Calculated properties

We ran PBE+D3(BJ) on monoclinic GeN4Si2 [P2_1/m, no. 11] (under uniaxial strain of -2% in the [010] direction) (remark: doubtful) and found that its conduction-band effective mass is 0.54 m_e.
We ran PBE+U on rhombohedral Ag3CrO8Ti3 [R-3m, no. 166] and found that its enthalpy of formation is -2.29 eV per atom.
We ran PBEsol on PtSe [Fm-3m] (on the lattice of PdSe) and found that its bulk modulus is 160 GPa.
When W5Co [Cmmm] (at 7.5 GPa) is calculated with r2SCAN, the N(E) within ~0.2 eV of EF is 0.591 states/eV per atom, the spin polarization near the Fermi level is 6.57 % and the highest spin magnetic moment among all atomic sites is 1.769 μB.
We ran PBE+SOC on rock-salt SbY (using the YBi cell parameters) and found that its N(E) within ~0.2 eV of EF is 0.142 states/eV per atom.
We ran PBEsol on orthorhombic Mo2Si6W [C222, no. 21] (under uniaxial strain of -2% in the [100] direction) and found that its calculated band gap is 0.00 eV.
We ran PBE on orthorhombic ordered In0.25Al0.75Sb [Pmm2, no. 25] (biaxially strained by -0.75% in the (100) plane) and found that its d_max from In to its first coordination shell is 2.838 Å and its ε⊥ (normal to the (100) plane) is 0.474 %.
We ran Stillinger-Weber (force field) on tetragonal ordered Hg0.5Zn0.5Te [P-4m2, no. 115] (under uniaxial strain of -1.5% in the [001] direction) and found that its volume per atom is 30.8 A^3/atom.
When orthorhombic CoCu5Sn2 [Pmm2, no. 25] is calculated with r2SCAN, the volume per atom is 13.6 A^3/atom.
When orthorhombic Hf3N6NbTi2 [Amm2, no. 38] is calculated with PET-OMat-S (machine-learned potential), the Hill-averaged shear modulus GH is 131.2 GPa, the Hill-averaged Young's modulus is 336.4 GPa, the polycrystalline Poisson's ratio ν (Hill average) is 0.282, the longitudinal wave velocity of the polycrystalline aggregate is 6.504 km s⁻¹, the vt (polycrystal) is 3.581 km s⁻¹ and the Debye temperature from elastic constants is 535.4 K.
When trigonal ordered WSe1.5Te0.5 [P-3m1, no. 164] is calculated with vdW-DF-C09 (remark: doubtful: it includes the strain energy of another functional's geometry), the energy measured from that of the P3m1 ordering with an unlike-pair fraction of 6% is 1.314 meV/atom.
When rhombohedral HfS8Sn3 [R-3m, no. 166] (under uniaxial strain of -0.5% in the [1-100] direction) is calculated with PBE, the volume per atom is 24.2 A^3/atom.
We ran PBE on rhombohedral FeMnO3 [R-3, no. 148] and found that its enthalpy of formation is -1.46 eV per atom.
When cubic ordered Cd0.5Zn0.5In2O4 [F-43m, no. 216] is calculated with PBE, the volume per atom is 13.9 A^3/atom.
When Ta3CrO8 [Immm] is calculated with SevenNet-l3i5 (machine-learned potential), the bulk modulus is 181 GPa.
We ran PBE on monoclinic InN4Sr2Ta [C2/m, no. 12] and found that its density ρ is 7.559 g/cm^3, its avg. NN distance rNN is 2.292 Å, its a is 11.73 Å, its unit cell dimension b is 3.322 Å, its c is 6.015 Å and its cell angle beta (conventional cell) is 99.04 degrees.
We ran PET-OMat-S (machine-learned potential) on tetragonal As2Ga3Sb [I-4m2, no. 119] and found that its bulk modulus is 53 GPa.
We ran LDA (VWN) on L12 NbCo3 [Pm-3m] and found that its N(E) within ~0.2 eV of EF is 0.999 states/eV per atom and its Fermi-surface average of vF is 2.648 10⁵ m/s.
We ran PBEsol on hexagonal MnN [P6_3mc, no. 186] (biaxially strained by -1% in the (0001) plane) and found that its volume per atom is 9.4 A^3/atom.
When orthorhombic CoMn2Ni [Pmmm, no. 47] (biaxially strained by +2.25% in the (100) plane) is calculated with r2SCAN, the N(E) within ~0.4 eV of EF is 0.794 states/eV per atom, the spin polarization near the Fermi level is -46.22 % and the highest spin magnetic moment among all atomic sites is 3.548 μB.
We ran r2SCAN on trigonal MgO6Zn5 [P3m1, no. 156] and found that its a is 3.247 Å, its c is 15.59 Å, its density ρ is 5.217 g/cm^3, its avg. NN distance rNN is 1.972 Å, its d_min(O–first shell) is 1.960 Å and its d_max from O to its first coordination shell is 1.990 Å.
When cubic NaO6Pb2Re [Fm-3m, no. 225] is calculated with PBEsol, the volume per atom is 13.4 A^3/atom.
When Mo3ReS6Se2 [P3m1] is calculated with optB86b-vdW, the N(E) within ~0.4 eV of EF is 0.252 states/eV per atom.
We ran PBE on a two-dimensional (2D) nanosheet of MoReS3Se (remark: doubtful) and found that its work function is 4.19 eV.
When monoclinic CdN2RbY [Pm, no. 6] is calculated with PET-MAD-S 1.6 (machine-learned potential), the ΔE relative to the P-4m2 configuration is 46.35 meV/atom.
When rhombohedral Bi2O6SnZn [R3, no. 146] is calculated with r2SCAN, the calculated smallest direct gap is 3.692 eV.
We ran PBE on cubic ordered CdTe0.25S0.75 [P-43m, no. 215] (under uniaxial strain of +0.8% in the [111] direction) and found that its calculated band gap is 0.73 eV.
When orthorhombic N3Nb2Ta [Amm2, no. 38] (under uniaxial strain of -2% in the [100] direction) is calculated with PBE, the a is 5.475 Å, the unit cell dimension b is 2.991 Å, the c is 15.55 Å, the density ρ is 10.67 g/cm^3, the avg. NN distance rNN is 2.198 Å and the d_min(N–first shell) is 2.190 Å.
When trigonal Ag2AlCo2Sb [P3m1, no. 156] is calculated with PBE, the density ρ is 8.039 g/cm^3, the avg. NN distance rNN is 2.552 Å, the a is 4.095 Å, the c is 6.860 Å and the Sb-site bond length averaged over the 4 nearest neighbours is 2.568 Å.
When cubic AgAuCd2 [Fm-3m, no. 225] is calculated with r2SCAN+D3(BJ), the C44 is 56.38 GPa and the polycrystalline Poisson's ratio ν (Hill average) is 0.413.
When orthorhombic SiTi [Cmmm, no. 65] (biaxially strained by +0.8% in the (010) plane) is calculated with AM05, the volume per atom is 14.1 A^3/atom.
When orthorhombic F5MnRb [Pmc2_1, no. 26] is calculated with PBE+U, the enthalpy of formation is -2.78 eV per atom.